{"compound": "ZnAlPS", "space_group": "R3m", "method": "PET-OMat-S (machine-learned potential)", "modulus of rigidity (Hill average) [GPa]": 41.21, "aggregate Young's modulus Y (VRH) [GPa]": 104.3, "stiffness matrix element C11 [GPa]": 135.2, "stiffness matrix element C12 [GPa]": 45.91, "stiffness matrix element C13 [GPa]": 38.43, "stiffness matrix element C33 [GPa]": 149.6}